orthorhombic HfTaNbC2 in Imm2, No. 44, biaxial ε∥ = +1%, (001) plane
functional: MS-PBEl
computed band gap: 0.00 eV